DFT (r2SCAN) run on MoGe2 [P6222] finished: absorptive part of the interband relative permittivity at 3 eV = 22, absorptive part of the interband relative permittivity at 5 eV = 18
DFT (r2SCAN) run on Sr3Ag4Au4 [Immm] finished: absorptive part of the interband relative permittivity at 0.5 eV = 60, absorptive part of the interband relative permittivity at 0.75 eV = 39, absorptive part of the interband relative permittivity at 1 eV = 26, absorptive part of the interband relative permittivity at 1.25 eV = 17, absorptive part of the interband relative permittivity at 1.5 eV = 13, absorptive part of the interband relative permittivity at 2 eV = 8.7
DFT (r2SCAN) run on CaNbRh2 [P4/mmm] finished: absorptive part of the interband relative permittivity at 3 eV = 16, absorptive part of the interband relative permittivity at 5 eV = 9.6
r2SCAN+rVV10 run on Sb4As2Se3 [C2/m] finished: absorptive part of the interband relative permittivity at 0.5 eV = 77, absorptive part of the interband relative permittivity at 0.75 eV = 48, absorptive part of the interband relative permittivity at 1 eV = 37, absorptive part of the interband relative permittivity at 1.25 eV = 35, absorptive part of the interband relative permittivity at 1.5 eV = 35, absorptive part of the interband relative permittivity at 2 eV = 27
DFT (r2SCAN) run on EuIr4B4 [P42/n] finished: absorptive part of the interband relative permittivity at 0.5 eV = 41, absorptive part of the interband relative permittivity at 0.75 eV = 26, absorptive part of the interband relative permittivity at 1 eV = 20, absorptive part of the interband relative permittivity at 1.25 eV = 20, absorptive part of the interband relative permittivity at 1.5 eV = 19, absorptive part of the interband relative permittivity at 2 eV = 16
DFT (r2SCAN) run on CuAgAl [I4mm] finished: absorptive part of the interband relative permittivity at 3 eV = 13, absorptive part of the interband relative permittivity at 5 eV = 4.4
DFT (r2SCAN) run on Ca3Rh4Ge4 [Immm] finished: absorptive part of the interband relative permittivity at 0.5 eV = 49, absorptive part of the interband relative permittivity at 0.75 eV = 42, absorptive part of the interband relative permittivity at 1 eV = 30, absorptive part of the interband relative permittivity at 1.25 eV = 22, absorptive part of the interband relative permittivity at 1.5 eV = 21, absorptive part of the interband relative permittivity at 2 eV = 17
DFT (r2SCAN) run on Ag8Ga2Al [C2/m] finished: absorptive part of the interband relative permittivity at 0.5 eV = 87, absorptive part of the interband relative permittivity at 0.75 eV = 50, absorptive part of the interband relative permittivity at 1 eV = 32, absorptive part of the interband relative permittivity at 1.25 eV = 21, absorptive part of the interband relative permittivity at 1.5 eV = 16, absorptive part of the interband relative permittivity at 2 eV = 12
DFT (r2SCAN) run on AcNiGa2 [Cmmm] finished: absorptive part of the interband relative permittivity at 0.5 eV = 48, absorptive part of the interband relative permittivity at 0.75 eV = 37, absorptive part of the interband relative permittivity at 1 eV = 30, absorptive part of the interband relative permittivity at 1.25 eV = 24, absorptive part of the interband relative permittivity at 1.5 eV = 22, absorptive part of the interband relative permittivity at 2 eV = 15
DFT (r2SCAN) run on Sc5CuGa4 [P4/mmm] finished: absorptive part of the interband relative permittivity at 0.5 eV = 33, absorptive part of the interband relative permittivity at 0.75 eV = 28, absorptive part of the interband relative permittivity at 1 eV = 32, absorptive part of the interband relative permittivity at 1.25 eV = 32, absorptive part of the interband relative permittivity at 1.5 eV = 27, absorptive part of the interband relative permittivity at 2 eV = 22
DFT (r2SCAN) run on Cu2Au5Ga [I4/mmm] finished: absorptive part of the interband relative permittivity at 3 eV = 8.0, absorptive part of the interband relative permittivity at 5 eV = 5.4
DFT (r2SCAN) run on Mg2IrGa3 [P63/mmc] finished: absorptive part of the interband relative permittivity at 0.5 eV = 42, absorptive part of the interband relative permittivity at 0.75 eV = 30, absorptive part of the interband relative permittivity at 1 eV = 20, absorptive part of the interband relative permittivity at 1.25 eV = 14, absorptive part of the interband relative permittivity at 1.5 eV = 17, absorptive part of the interband relative permittivity at 2 eV = 20
DFT (r2SCAN) run on Y2Cu4AgGa3 [P-4m2] finished: absorptive part of the interband relative permittivity at 0.5 eV = 110, absorptive part of the interband relative permittivity at 0.75 eV = 52, absorptive part of the interband relative permittivity at 1 eV = 31, absorptive part of the interband relative permittivity at 1.25 eV = 18, absorptive part of the interband relative permittivity at 1.5 eV = 16, absorptive part of the interband relative permittivity at 2 eV = 6.3
DFT (r2SCAN) run on Ca2Rh3As2 [C2/m] finished: absorptive part of the interband relative permittivity at 3 eV = 9.0, absorptive part of the interband relative permittivity at 5 eV = 6.3
DFT (r2SCAN) run on Rh2IrZn8 [Immm] finished: absorptive part of the interband relative permittivity at 3 eV = 10, absorptive part of the interband relative permittivity at 5 eV = 9.8
DFT (r2SCAN) run on Mg2PdZn3 [R-3m] finished: absorptive part of the interband relative permittivity at 3 eV = 13, absorptive part of the interband relative permittivity at 5 eV = 4.1
DFT (r2SCAN) run on Zr2PdAl3 [R-3m] finished: absorptive part of the interband relative permittivity at 0.5 eV = 58, absorptive part of the interband relative permittivity at 0.75 eV = 38, absorptive part of the interband relative permittivity at 1 eV = 35, absorptive part of the interband relative permittivity at 1.25 eV = 30, absorptive part of the interband relative permittivity at 1.5 eV = 25, absorptive part of the interband relative permittivity at 2 eV = 18
r2SCAN+rVV10 run on NiZr2Se6 [C2/m] finished: absorptive part of the interband relative permittivity at 0.5 eV = 16, absorptive part of the interband relative permittivity at 0.75 eV = 7.7, absorptive part of the interband relative permittivity at 1 eV = 7.4, absorptive part of the interband relative permittivity at 1.25 eV = 13, absorptive part of the interband relative permittivity at 1.5 eV = 8.0, absorptive part of the interband relative permittivity at 2 eV = 7.1
DFT (r2SCAN) run on LaYAl3 [Cmcm] finished: absorptive part of the interband relative permittivity at 0.5 eV = 40, absorptive part of the interband relative permittivity at 0.75 eV = 47, absorptive part of the interband relative permittivity at 1 eV = 26, absorptive part of the interband relative permittivity at 1.25 eV = 22, absorptive part of the interband relative permittivity at 1.5 eV = 22, absorptive part of the interband relative permittivity at 2 eV = 14
DFT (r2SCAN) run on Dy2Pd2In [P4/mbm] finished: absorptive part of the interband relative permittivity at 3 eV = 11, absorptive part of the interband relative permittivity at 5 eV = 5.7
DFT (r2SCAN) run on NbNi12Si3 [P4/mmm] finished: absorptive part of the interband relative permittivity at 0.5 eV = 32, absorptive part of the interband relative permittivity at 0.75 eV = 54, absorptive part of the interband relative permittivity at 1 eV = 59, absorptive part of the interband relative permittivity at 1.25 eV = 53, absorptive part of the interband relative permittivity at 1.5 eV = 54, absorptive part of the interband relative permittivity at 2 eV = 31
DFT (r2SCAN) run on Tm5NiPb3 [P63/mcm] finished: absorptive part of the interband relative permittivity at 0.5 eV = 55, absorptive part of the interband relative permittivity at 0.75 eV = 40, absorptive part of the interband relative permittivity at 1 eV = 25, absorptive part of the interband relative permittivity at 1.25 eV = 20, absorptive part of the interband relative permittivity at 1.5 eV = 20, absorptive part of the interband relative permittivity at 2 eV = 17
DFT (r2SCAN) run on TbPt2Si2 [I4/mmm] finished: absorptive part of the interband relative permittivity at 3 eV = 10, absorptive part of the interband relative permittivity at 5 eV = 8.0
DFT (r2SCAN) run on NbV2Mo6 [P-1] finished: absorptive part of the interband relative permittivity at 0.5 eV = 71, absorptive part of the interband relative permittivity at 0.75 eV = 41, absorptive part of the interband relative permittivity at 1 eV = 39, absorptive part of the interband relative permittivity at 1.25 eV = 39, absorptive part of the interband relative permittivity at 1.5 eV = 35, absorptive part of the interband relative permittivity at 2 eV = 28